Simulation summary

We ran a learned potential, Reuss's bound at 300 K, on a structure that the potential relaxed and DFT didn't on KSi2N3 (Cmc21) and found that its bulk modulus in the Reuss approximation at room temperature computed with a machine-learned force field is 197.2 GPa.
When V8O (P4_2/mnm) is calculated with a learned potential, Reuss's bound at 300 K, on a structure that the potential relaxed and DFT didn't, the bulk modulus in the Reuss approximation at room temperature computed with a machine-learned force field is 181.5 GPa.
We ran PET-OMAD, Reuss's bound at 300 K (on a structure that the potential relaxed and DFT didn't) on Ba3Hf2Ta2O12 (P-4m2) and found that its bulk modulus in the Reuss approximation at room temperature computed with a machine-learned force field is 173 GPa.
When Mn16O31 (Fmm2) is calculated with a learned potential, Reuss's bound at 300 K, on a structure that the potential relaxed and DFT didn't, the bulk modulus in the Reuss approximation at room temperature computed with a machine-learned force field is 211.5 GPa.